Compound	Space group	Method	Remark	Result
CaF6MgSn	P312	r²SCAN	has imaginary modes	softest phonon mode frequency (negative if unstable) -46 cm-1; maximum phonon frequency 515 cm-1; zone-center wavenumber νLO of the highest longitudinal mode 515 cm-1
Ba8H2OSb4	I4/mmm	r²SCAN+rVV10	has imaginary modes	softest phonon mode frequency (negative if unstable) -93 cm-1; maximum phonon frequency 896 cm-1; zone-center wavenumber νLO of the highest longitudinal mode 896 cm-1
BaCuFTe	P4/nmm	r²SCAN	has imaginary modes	softest phonon mode frequency (negative if unstable) -32 cm-1; maximum phonon frequency 328 cm-1; zone-center wavenumber νLO of the highest longitudinal mode 328 cm-1
Al3C3Y	P6_3/mmc	r²SCAN	has imaginary modes	softest phonon mode frequency (negative if unstable) -101 cm-1
F5GeV	C2/c	r²SCAN+U	has imaginary modes	softest phonon mode frequency (negative if unstable) -41 cm-1; maximum phonon frequency 657 cm-1; zone-center wavenumber νLO of the highest longitudinal mode 657 cm-1
CuLuS3Sr	Cmcm	r²SCAN	has imaginary modes	softest phonon mode frequency (negative if unstable) -12 cm-1; maximum phonon frequency 308 cm-1
ordered Hf0.5Zr0.5O2	P4/nbm	r²SCAN	has imaginary modes	softest phonon mode frequency (negative if unstable) -140 cm-1; maximum phonon frequency 758 cm-1; zone-center wavenumber νLO of the highest longitudinal mode 722 cm-1
CoO3Sr	C2/c	r²SCAN+U	has imaginary modes	softest phonon mode frequency (negative if unstable) -37 cm-1; maximum phonon frequency 691 cm-1; zone-center wavenumber νLO of the highest longitudinal mode 685 cm-1